We ran DD-RSH-CAM on interstitial B in β-Si3N4 (space group P63/m) (remark: a lower state may be missing; the guest may have taken a host atom's site; this method missed its lab check on levels) and found that its Franck–Condon relaxation energy on hole trapping by the 0 charge state is 0.93 eV, its average vibrational quantum for hole capture by a center of charge 0 is 71 meV, its lower bound to the Huang-Rhys S factor for hole capture at a centre in charge state 0 is 12.9, its classical energy barrier for hole capture by multiphonon emission at charge 0 is 2.82 eV, its PL band maximum ħω_max for radiative capture of a VBM hole in charge state 0 is 3.23 eV and its emission FWHM at 300 K for hole capture in charge state 0 is 0.65 eV. We ran DFT-r2SCAN on a Ga vacancy next to substitutional B on the Ga site (VGa–BGa) in gallium nitride (overall spin moment 3 μB when the defect charge is 0, 2 μB when it is -1, metastable arrangement when it is -1) (remark: the spin is unsure; such values missed their lab check) and found that its lattice relaxation energy in charge state 0, starting from the relaxed structure of charge state -1 is 0.37 eV, its Huang–Rhys factor in charge state 0, starting from the geometry of charge state -1 is 9.2, its accepting-mode phonon energy ħΩ for charge state 0, along the 0/-1 configuration coordinate is 30 meV, its lattice relaxation energy in charge state -1, starting from the relaxed structure of charge state 0 is 0.34 eV, its Huang–Rhys factor in charge state -1, starting from the geometry of charge state 0 is 7.2 and its accepting-mode phonon energy ħΩ for charge state -1, along the 0/-1 configuration coordinate is 35 meV. We ran DFT-HSE06 on substitutional Mg on the Hf site (MgHf) in ordered Hf0.5Zr0.5O2 (space group Pc, #7) (overall spin moment 1 μB when the defect charge is +1, 0 μB when it is 0, metastable arrangement when it is 0) (remark: the same atoms are lower as another defect; from an extrapolated curve; such values missed their lab check) and found that its lattice relaxation energy in charge state +1, starting from the relaxed structure of charge state 0 is 1.26 eV and its Huang–Rhys factor in charge state +1, starting from the geometry of charge state 0 is 32. We ran DD-r²SCAN on interstitial H next to substitutional As on the Si site (H_i–As_Si) in alpha-quartz silica (space group P3_221, #154) (overall spin moment 1 μB when the defect charge is -1, 0 μB when it is -2, metastable arrangement when it is -1) (remark: one charge is never the lowest (negative U); the pair isn't bound at some charges; such values missed their lab check) and found that its lattice relaxation energy in charge state -1, starting from the relaxed structure of charge state -2 is 2.19 eV and its lattice relaxation energy in charge state -2, starting from the relaxed structure of charge state -1 is 2.16 eV. When substitutional Si on the N site (SiN) in aluminum nitride (μ_tot(q = +3) = 2 μB, μ_tot(q = +2) = 3 μB) is calculated with DFT-HSE06 (remark: one charge is never the lowest (negative U); the spin is unsure; a lower electronic state was found; such values missed their lab check), the lattice relaxation energy in charge state +3, starting from the relaxed structure of charge state +2 is 1.53 eV and the lattice relaxation energy in charge state +2, starting from the relaxed structure of charge state +3 is 2.29 eV. When substitutional Cr on the Ga site (CrGa) in monoclinic gallium oxide (on Ga bonded to 6 O at 2.00 Å on average, magnetization 1 μB per cell at charge +2 and 2 μB per cell at charge +1, not the lowest-energy form at charge +2) is calculated with HISS (remark: may be a broken-symmetry spin state; such values missed their lab check), the lattice relaxation energy in charge state +2, starting from the relaxed structure of charge state +1 is 1.16 eV, the Huang–Rhys factor in charge state +2, starting from the geometry of charge state +1 is 32, the accepting-mode phonon energy ħΩ for charge state +2, along the +2/+1 configuration coordinate is 31 meV, the lattice relaxation energy in charge state +1, starting from the relaxed structure of charge state +2 is 1.57 eV, the Huang–Rhys factor in charge state +1, starting from the geometry of charge state +2 is 39 and the accepting-mode phonon energy ħΩ for charge state +1, along the +2/+1 configuration coordinate is 36 meV. When Tc on Si's site in zinc-blende SiGe (space group F-43m) (an ordered alloy, net spin 2 μB at charge +1 and 1 μB at charge 0) is calculated with HISS (remark: such values missed their lab check), the lattice relaxation energy in charge state +1, starting from the relaxed structure of charge state 0 is 0.08 eV, the Huang–Rhys factor in charge state +1, starting from the geometry of charge state 0 is 3.3, the accepting-mode phonon energy ħΩ for charge state +1, along the +1/0 configuration coordinate is 24 meV, the lattice relaxation energy in charge state 0, starting from the relaxed structure of charge state +1 is 0.09 eV, the Huang–Rhys factor in charge state 0, starting from the geometry of charge state +1 is 3.3 and the accepting-mode phonon energy ħΩ for charge state 0, along the +1/0 configuration coordinate is 26 meV. We ran DFT-r2SCAN on a substitutional Se impurity next to a substitutional As impurity (SeSi–AsSi) in silicon (μ_tot(q = +1) = 0 μB, μ_tot(q = 0) = 1 μB) (remark: depends on the cell's size; such values missed their lab check) and found that its lattice relaxation energy in charge state +1, starting from the relaxed structure of charge state 0 is 0.03 eV, its Huang–Rhys factor in charge state +1, starting from the geometry of charge state 0 is 1.1, its accepting-mode phonon energy ħΩ for charge state +1, along the +1/0 configuration coordinate is 25 meV, its lattice relaxation energy in charge state 0, starting from the relaxed structure of charge state +1 is 0.03 eV, its Huang–Rhys factor in charge state 0, starting from the geometry of charge state +1 is 1.1 and its accepting-mode phonon energy ħΩ for charge state 0, along the +1/0 configuration coordinate is 25 meV. When interstitial C in α-Al2O3 (space group R-3c) (net spin 1 μB at charge +1 and 0 μB at charge 0, in a metastable form at charge 0) is calculated with HISS (remark: one charge is never the lowest (negative U); such values missed their lab check), the lattice relaxation energy in charge state +1, starting from the relaxed structure of charge state 0 is 2.44 eV and the lattice relaxation energy in charge state 0, starting from the relaxed structure of charge state +1 is 3.19 eV. We ran DFT-HSE06 on W on Ga's site in InGaZnO4 (space group P2/m) (with its cations ordered, net spin 0 μB at charge +3 and 1 μB at charge +2) (remark: from an extrapolated curve; such values missed their lab check) and found that its lattice relaxation energy in charge state +2, starting from the relaxed structure of charge state +3 is 1.08 eV and its Huang–Rhys factor in charge state +2, starting from the geometry of charge state +3 is 28. When substitutional Cd on the Hf site (CdHf) in baddeleyite-type hafnium oxide (μ_tot(q = -1) = 1 μB, μ_tot(q = -2) = 0 μB) is calculated with DFT-HSE06 (remark: one charge is never the lowest (negative U); such values missed their lab check), the lattice relaxation energy in charge state -1, starting from the relaxed structure of charge state -2 is 0.91 eV, the Huang–Rhys factor in charge state -1, starting from the geometry of charge state -2 is 27, the accepting-mode phonon energy ħΩ for charge state -1, along the -1/-2 configuration coordinate is 26 meV, the lattice relaxation energy in charge state -2, starting from the relaxed structure of charge state -1 is 1.30 eV, the Huang–Rhys factor in charge state -2, starting from the geometry of charge state -1 is 38 and the accepting-mode phonon energy ħΩ for charge state -2, along the -1/-2 configuration coordinate is 29 meV. We ran HISS on substitutional Mn on the Si site (MnSi) in 4H-silicon carbide (at the k site of Si, total magnetic moment 3 μ_B for q = 0 and 4 μ_B for q = -1) (remark: such values missed their lab check) and found that its lattice relaxation energy in charge state 0, starting from the relaxed structure of charge state -1 is 0.34 eV, its Huang–Rhys factor in charge state 0, starting from the geometry of charge state -1 is 4.5, its accepting-mode phonon energy ħΩ for charge state 0, along the 0/-1 configuration coordinate is 66 meV, its lattice relaxation energy in charge state -1, starting from the relaxed structure of charge state 0 is 0.37 eV, its Huang–Rhys factor in charge state -1, starting from the geometry of charge state 0 is 4.7 and its accepting-mode phonon energy ħΩ for charge state -1, along the 0/-1 configuration coordinate is 70 meV. We ran DFT-HSE06 on a Ga vacancy (VGa) in gallium arsenide (μ_tot(q = -1) = 2 μB, μ_tot(q = -2) = 1 μB) (remark: from an extrapolated curve; such values missed their lab check) and found that its lattice relaxation energy in charge state -1, starting from the relaxed structure of charge state -2 is 0.13 eV and its Huang–Rhys factor in charge state -1, starting from the geometry of charge state -2 is 12. We ran DD-r²SCAN on Te on O's site in monoclinic ZrO2 (space group P21/c) (on the O site with 3 Zr neighbours at a mean 2.09 Å, net spin 0 μB at charge 0 and 1 μB at charge -1) (remark: such values missed their lab check) and found that its lattice relaxation energy in charge state 0, starting from the relaxed structure of charge state -1 is 0.92 eV, its Huang–Rhys factor in charge state 0, starting from the geometry of charge state -1 is 21, its accepting-mode phonon energy ħΩ for charge state 0, along the 0/-1 configuration coordinate is 37 meV and its accepting-mode phonon energy ħΩ for charge state -1, along the 0/-1 configuration coordinate is 33 meV. When Zn on Si's site in Si2N2O (space group Cmc21) (net spin 3 μB at charge +1 and 2 μB at charge 0, in a metastable form at charge 0) is calculated with HISS (remark: the spin is unsure; such values missed their lab check), the lattice relaxation energy in charge state +1, starting from the relaxed structure of charge state 0 is 1.01 eV, the Huang–Rhys factor in charge state +1, starting from the geometry of charge state 0 is 15, the accepting-mode phonon energy ħΩ for charge state +1, along the +1/0 configuration coordinate is 60 meV, the lattice relaxation energy in charge state 0, starting from the relaxed structure of charge state +1 is 1.08 eV, the Huang–Rhys factor in charge state 0, starting from the geometry of charge state +1 is 14 and the accepting-mode phonon energy ħΩ for charge state 0, along the +1/0 configuration coordinate is 68 meV.